Computed values

We ran DFT (LDA) on trigonal Hg1 Mg1 S3 Zn1 in P3m1 (-0.8% biaxial strain in the (0001) plane) and found that its mean atomic volume is 21 Å^3/atom.

We ran r2SCAN+D3(BJ) on monoclinic Hf1 O8 Si2 Ta1 in C2/m (-1.5% biaxial strain in the (100) plane) and found that its mean atomic volume is 12 Å^3/atom.

When Ge5SiN8 in F-43m is calculated with DFT (PBE), the mean atomic volume is 10 Å^3/atom.

We ran SevenNet-l3i5 (machine-learned potential) on TiNiGe2 in Pmn21 (-0.75% biaxial strain in the (001) plane) and found that its mean atomic volume is 15 Å^3/atom.